DFT results

Crystal  Case  Theory  Remark  Reaction energy (each species adsorbed separately) [eV]
reaction of adsorbed cyclo[CCH(O)CH$_2$CH$_2$CHCH] with adsorbed O to adsorbed cyclo[CCH(O)CH$_2$CHCHCH] and OH on Ru(10$\bar{1}$1)  -  optB88-vdW//rev-vdW-DF2  not checked against measurements  0.16
N$_2$H$_4$* + Br* → NH$_2$NH* + HBr* on Mo(110) predosed to 3.6 Br per nm²  lateral cell area: 1.12 nm²  r2SCAN+rVV10//rev-vdW-DF2  not checked against measurements  1.44